{"formula": "Hg2Mg4S3Se3", "sg": "P3m1", "xc": "SOGGA", "electron effective mass [electron masses]": 0.12}
{"formula": "MnAu2Ga", "sg": "Fm-3m, no. 225", "xc": "HISS", "remark": "without LO-TO splitting", "highest zone-center phonon [cm⁻¹]": 175}
{"formula": "TaTiMoS6", "sg": "P3m1", "xc": "rVV10", "lattice constant a [Å]": 3.316, "lattice constant c [Å]": 18.23, "density [g/cm³]": 4.946, "mean distance to the nearest neighbour [Å]": 2.464}
{"formula": "InSc2Zr", "sg": "P4/mmm, no. 123", "xc": "r2SCAN+SOC", "computed band gap [eV]": 0.00}
{"formula": "β-TiCu3", "case": "under uniaxial strain of -1.5% in the [100] direction", "xc": "PET-OMAD-S (machine-learned potential)", "lowest optical phonon at the zone centre (negative if imaginary) [cm⁻¹]": 107.3}
{"formula": "CsLiGeF6", "sg": "P312, no. 149", "case": "+3% biaxial strain parallel to (0001)", "xc": "r2SCAN+rVV10", "energy relative to the unstrained cell [meV/atom]": 4.723, "mean in-plane stress, positive in tension [GPa]": 1.467}
{"formula": "Sr2PbSnO", "sg": "P4/mmm, no. 123", "xc": "MACE-MPA-0 (machine-learned potential)", "elastic Debye temperature [K]": 238.0}
{"formula": "L12 HfPt3", "xc": "SevenNet-0 (machine-learned potential)", "remark": "without LO-TO splitting", "highest zone-center phonon [cm⁻¹]": 120}
{"formula": "BaGa4Si3", "sg": "P4/mmm, no. 123", "case": "lattice fixed to that of BaGa4Al3", "xc": "PBEsol", "computed band gap [eV]": 0.00}
{"formula": "GaAl3SbAs3", "sg": "P3m1, no. 156", "xc": "r2SCAN", "lattice constant a [Å]": 4.088, "lattice constant c [Å]": 13.51, "density [g/cm³]": 4.224, "mean distance to the nearest neighbour [Å]": 2.487}
{"formula": "V2W", "sg": "I4/mmm", "xc": "MACE-MPA-0 (machine-learned potential)", "formation energy [eV per atom]": -0.05}
{"formula": "Cu2InGaSe4", "sg": "I-4, no. 82", "xc": "r2SCAN+D3(BJ)", "remark": "doubtful: it includes the strain energy of another functional's geometry", "formation energy [eV per atom]": -0.54}
{"formula": "Ba2GaO4", "sg": "I4/mmm", "xc": "WC", "computed band gap [eV]": 0.00}
{"formula": "InScO2", "sg": "R-3m, no. 166", "xc": "SG4", "lowest optical phonon at the zone centre (negative if imaginary) [cm⁻¹]": 96.21}
{"formula": "yttrium niobate", "sg": "F-43m, no. 216", "xc": "PBEsol", "lowest optical phonon at the zone centre (negative if imaginary) [cm⁻¹]": 48.24, "mean electronic relative permittivity": 2.345, "long-wavelength refractive index (mean over directions)": 1.531, "birefringence (extraordinary less ordinary index)": 0.000}
{"formula": "SnPb4Se4Te", "sg": "R3m, no. 160", "xc": "rVV10", "volume [Å³ per atom]": 31.1}